DFT results

## amorphous HfO2 with 6.7 OH per nm², reaction O-H* + GaCl3 → O-GaCl2* + HCl at a full inhibitor layer of aniline (bound by aniline + OH* → C6H6N* + H2O; 4.2 per nm²), less one molecule per cell,, 1.19 nm² cell, gas at 10 Pa
transition-state theory on r2SCAN+rVV10 results
remark: not checked against measurements; one patch of a glass that a learned potential made; with estimated vibrations
Arrhenius activation energy of the reaction from the adsorbed state at 250 °C: 0.57 eV
lg(A/s⁻¹) for the forward reaction of the adsorbed reactant, T = 250 °C: 13.1
log k (base 10, k in s⁻¹) for the surface reaction from the adsorbed state at 250 °C: 7.6
common logarithm of the rate coefficient for the reverse process (per second) at 250 °C: 9.0
Ea for desorption of the gaseous product (Arrhenius, 250 °C): 0.32 eV
log10 of the pre-exponential factor for product desorption in s⁻¹ at 250 °C: 16.0